Simulation summary

- amorphous SiO2 with 4.1 OH sites per square nanometer on which Ru(PhEt)(Et-chd) has chemisorbed by Ru-O bond formation and H transfer from surface O-H to the Et-chd ligand, H2 adsorbed, 1.45 nm² cell: HSE06-D3(BJ)//r2SCAN+rVV10 (remark: not checked against measurements; one patch of a glass that a learned potential made; the precursor's own reaction is doubtful; the slab has a lower form) energy change on adsorption of the intact molecule (negative if bound) -0.09 eV
- a-Si3N4 with an areal density of 4.3 per nm² for NH2 and 4.3 per nm² for NH, butyltrihydroxysilane adsorbed, 1.16 nm² cell: rev-vdW-DF2//r2SCAN+rVV10 (remark: not checked against measurements; one patch of a glass that a learned potential made; the slab has a lower form) energy change on adsorption of the intact molecule (negative if bound) -1.32 eV